Simulation summary

compound & symmetry & case & functional & remark & result \\
\hline
trigonal Zr$_{3}$PtSe$_{8}$ & P$\bar{3}$m1 & at 1.5 GPa & rVV10 & - & density of electronic states g(E) within roughly 0.4 eV on either side of the Fermi level 0.203 states/eV per atom \\
tetragonal LaHg$_{3}$Al & I4mm & - & DFT (PBEsol) & - & cell volume per atom 23.4 Å³ per atom \\
cubic Cd$_{4}$SeS$_{3}$ & P$\bar{4}$3m & - & DFT-LDA & doubtful: it includes the strain energy of another functional's geometry & formation energy referenced to the F$\bar{4}$3m phases of CdS and CdSe 4.565 meV per atom \\
tetragonal AgPdAu$_{6}$ & I4/mmm & - & r2SCAN meta-GGA & - & ρ 16.91 g/cm³; nearest-neighbor distance averaged over all atoms 2.870 Å; lattice parameter a 4.106 Å; cell parameter along the c axis 16.26 Å; average Ag-site bond length (12 nearest neighbors) 2.874 Å \\